First-principles data

We ran HSE06 (relaxed in HSE06) + transition-state theory with r2SCAN prefactors on H at an interstitial site in amorphous In-Zn oxide (In:Zn = 5:1 at. ratio) (174-atom supercell, sample 4) (remark: a learned potential made the glass; the activation energy is too high, to judge by measurements) and found that its log10 of the defect diffusion coefficient in cm²/s for charge state +1 at 100 °C is -19.0 and its log10 of the defect diffusion coefficient in cm²/s for charge state +1 at 200 °C is -15.5.
When interstitial H in amorphous InGaZnO4 of low density (4.75 g/cm³) (168-atom sample no. 3) is calculated with HISS + transition-state theory with r2SCAN prefactors (remark: a learned potential made the glass; the activation energy is too high, to judge by measurements), the log10 of the defect diffusion coefficient in cm²/s at 100 °C, with the Fermi level at the CBM and trapping at charge -1 is -24.8, the log10 of the defect diffusion coefficient in cm²/s at 200 °C, with the Fermi level at the CBM and trapping at charge -1 is -19.9, the log10 of the defect diffusion coefficient in cm²/s at 300 °C, with the Fermi level at the CBM and trapping at charge -1 is -16.7 and the log10 of the defect diffusion coefficient in cm²/s at 400 °C, with the Fermi level at the CBM and trapping at charge -1 is -14.5.
We ran HISS + transition-state theory with r2SCAN prefactors on interstitial H in amorphous In-Ga-Mg oxide (In:Ga:Mg = 1:1:1) (mean over samples) (remark: a learned potential made the glass; the activation energy is too high, to judge by measurements on In-Ga-Zn oxides) and found that its log10 of the defect diffusion coefficient in cm²/s at 100 °C, with the Fermi level at the CBM and trapping at charge -1 is -23.7, its log10 of the defect diffusion coefficient in cm²/s at 200 °C, with the Fermi level at the CBM and trapping at charge -1 is -18.8, its log10 of the defect diffusion coefficient in cm²/s at 300 °C, with the Fermi level at the CBM and trapping at charge -1 is -15.6 and its log10 of the defect diffusion coefficient in cm²/s at 400 °C, with the Fermi level at the CBM and trapping at charge -1 is -13.3.
When H at an interstitial site in amorphous Ga-Zn oxide (Ga:Zn = 2:1 at. ratio) (168-atom supercell, sample 8) is calculated with HSE06 (relaxed in HSE06) + transition-state theory with r2SCAN prefactors (remark: a learned potential made the glass; the activation energy is too high, to judge by measurements), the log10 of the defect diffusion coefficient in cm²/s at 200 °C, with the Fermi level at the CBM and trapping at charge -1 is -14.3, the log10 of the defect diffusion coefficient in cm²/s at 300 °C, with the Fermi level at the CBM and trapping at charge -1 is -12.1 and the log10 of the defect diffusion coefficient in cm²/s at 400 °C, with the Fermi level at the CBM and trapping at charge -1 is -10.5.
When missing oxygen atom in amorphous In-Ga-Zn oxide with In, Ga and Zn in the atomic ratio 2:1:3 (162-atom supercell, sample 2) is calculated with HSE06 (relaxed in HSE06) + transition-state theory with r2SCAN prefactors (remark: a learned potential made the glass; not checked against measurements; the highest saddle's energy is only estimated; corrected for the glass's own relaxation), the log10 of the defect diffusion coefficient in cm²/s for charge state +2 at 100 °C is -12.4.
We ran r2SCAN + transition-state theory on H at an interstitial site in amorphous In-W oxide (In:W = 14:1 at. ratio) (156-atom supercell, sample 5) (remark: a learned potential made the glass; the activation energy is too high, to judge by measurements on In-Ga-Zn oxides) and found that its log10 of the defect diffusion coefficient in cm²/s for charge state +1 at 100 °C is -19.9, its log10 of the defect diffusion coefficient in cm²/s for charge state +1 at 200 °C is -15.8, its log10 of the defect diffusion coefficient in cm²/s for charge state +1 at 300 °C is -13.2 and its log10 of the defect diffusion coefficient in cm²/s for charge state +1 at 400 °C is -11.4.
When H at an interstitial site in amorphous In-W oxide (In:W = 5:1 at. ratio) (165-atom supercell, sample 6) is calculated with r2SCAN + transition-state theory (remark: a learned potential made the glass; the activation energy is too high, to judge by measurements on In-Ga-Zn oxides), the log10 of the defect diffusion coefficient in cm²/s at 200 °C, with the Fermi level at the CBM and trapping at charge -1 is -13.9 and the log10 of the defect diffusion coefficient in cm²/s at 400 °C, with the Fermi level at the CBM and trapping at charge -1 is -9.9.
We ran DD-PBE0 + transition-state theory with r2SCAN prefactors on interstitial H in amorphous In-Ga-Zn oxide (In:Ga:Zn = 2:2:1) (168-atom sample no. 8) (remark: a learned potential made the glass; the activation energy is too high, to judge by measurements) and found that its log10 of the defect diffusion coefficient in cm²/s for charge state +1 at 100 °C is -15.3, its log10 of the defect diffusion coefficient in cm²/s for charge state +1 at 200 °C is -12.4, its log10 of the defect diffusion coefficient in cm²/s for charge state +1 at 300 °C is -10.5 and its log10 of the defect diffusion coefficient in cm²/s for charge state +1 at 400 °C is -9.2.
We ran HISS + transition-state theory with r2SCAN prefactors on O-vacancy defect in an a-Ga-Zn-O film composition of Ga:Zn = 5:1 (atomic) (174-atom supercell, sample 4) (remark: a learned potential made the glass; not checked against measurements; corrected for the glass's own relaxation) and found that its log10 of the defect diffusion coefficient in cm²/s at 100 °C, with the Fermi level at the CBM and trapping at charge 0 is -49.2, its log10 of the defect diffusion coefficient in cm²/s at 200 °C, with the Fermi level at the CBM and trapping at charge 0 is -38.7, its log10 of the defect diffusion coefficient in cm²/s at 300 °C, with the Fermi level at the CBM and trapping at charge 0 is -31.9 and its log10 of the defect diffusion coefficient in cm²/s at 400 °C, with the Fermi level at the CBM and trapping at charge 0 is -27.1.
When hydrogen interstitial defect in amorphous In-Ga-Sn oxide of metal composition In:Ga:Sn = 4:1:1 (mean across samples) is calculated with HSE06 (relaxed in HSE06) + transition-state theory with r2SCAN prefactors (remark: a learned potential made the glass; the activation energy is too high, to judge by measurements on In-Ga-Zn oxides), the log10 of the defect diffusion coefficient in cm²/s for charge state +1 at 100 °C is -19.5, the log10 of the defect diffusion coefficient in cm²/s for charge state +1 at 200 °C is -15.7, the log10 of the defect diffusion coefficient in cm²/s for charge state +1 at 300 °C is -13.1 and the log10 of the defect diffusion coefficient in cm²/s for charge state +1 at 400 °C is -11.4.
When H at an interstitial site in amorphous In-Ga oxide (In:Ga = 1:1 at. ratio) (180-atom supercell, sample 2) is calculated with HSE06 + transition-state theory with r2SCAN prefactors (remark: a learned potential made the glass; the activation energy is too high, to judge by measurements), the log10 of the defect diffusion coefficient in cm²/s for charge state +1 at 100 °C is -18.2 and the log10 of the defect diffusion coefficient in cm²/s for charge state +1 at 200 °C is -14.6.
When H at an interstitial site in amorphous Sn-Zn oxide (Sn:Zn = 1:1 at. ratio) (155-atom supercell, sample 1) is calculated with HISS + transition-state theory with r2SCAN prefactors (remark: a learned potential made the glass; the activation energy is too high, to judge by measurements on In-Ga-Zn oxides), the log10 of the defect diffusion coefficient in cm²/s for charge state +1 at 100 °C is -21.2, the log10 of the defect diffusion coefficient in cm²/s for charge state +1 at 200 °C is -17.0, the log10 of the defect diffusion coefficient in cm²/s for charge state +1 at 300 °C is -14.1 and the log10 of the defect diffusion coefficient in cm²/s for charge state +1 at 400 °C is -12.1.
When H at an interstitial site in amorphous In-Si oxide (In:Si = 14:1 at. ratio) (152-atom supercell, sample 5) is calculated with r2SCAN + transition-state theory (remark: a learned potential made the glass; the activation energy is too high, to judge by measurements on In-Ga-Zn oxides), the log10 of the defect diffusion coefficient in cm²/s for charge state +1 at 100 °C is -19.4, the log10 of the defect diffusion coefficient in cm²/s for charge state +1 at 200 °C is -15.7, the log10 of the defect diffusion coefficient in cm²/s for charge state +1 at 300 °C is -13.3 and the log10 of the defect diffusion coefficient in cm²/s for charge state +1 at 400 °C is -11.6.
We ran HISS + transition-state theory with r2SCAN prefactors on hydrogen interstitial defect in amorphous In-Ga-Zn oxide of metal composition In:Ga:Zn = 4:1:1 (174-atom supercell, sample 2) (remark: a learned potential made the glass; the activation energy is too high, to judge by measurements) and found that its log10 of the defect diffusion coefficient in cm²/s for charge state +1 at 100 °C is -20.0, its log10 of the defect diffusion coefficient in cm²/s for charge state +1 at 200 °C is -16.1, its log10 of the defect diffusion coefficient in cm²/s for charge state +1 at 300 °C is -13.6 and its log10 of the defect diffusion coefficient in cm²/s for charge state +1 at 400 °C is -11.8.
We ran r2SCAN + transition-state theory on H at an interstitial site in amorphous In-Ga oxide (In:Ga = 1:2 at. ratio) (180-atom supercell, sample 1) (remark: a learned potential made the glass; the activation energy is too high, to judge by measurements) and found that its log10 of the defect diffusion coefficient in cm²/s at 100 °C, with the Fermi level at the CBM and trapping at charge -1 is -19.3, its log10 of the defect diffusion coefficient in cm²/s at 200 °C, with the Fermi level at the CBM and trapping at charge -1 is -15.5, its log10 of the defect diffusion coefficient in cm²/s at 300 °C, with the Fermi level at the CBM and trapping at charge -1 is -13.1 and its log10 of the defect diffusion coefficient in cm²/s at 400 °C, with the Fermi level at the CBM and trapping at charge -1 is -11.3.
When hydrogen interstitial defect in amorphous In-Hf-Zn oxide of metal composition In:Hf:Zn = 3:1:2 (145-atom supercell, sample 1) is calculated with DD-PBE0 + transition-state theory with r2SCAN prefactors (remark: a learned potential made the glass; the activation energy is too high, to judge by measurements on In-Ga-Zn oxides), the log10 of the defect diffusion coefficient in cm²/s at 100 °C, with the Fermi level at the CBM and trapping at charge -1 is -23.6, the log10 of the defect diffusion coefficient in cm²/s at 200 °C, with the Fermi level at the CBM and trapping at charge -1 is -18.6, the log10 of the defect diffusion coefficient in cm²/s at 300 °C, with the Fermi level at the CBM and trapping at charge -1 is -15.4 and the log10 of the defect diffusion coefficient in cm²/s at 400 °C, with the Fermi level at the CBM and trapping at charge -1 is -13.1.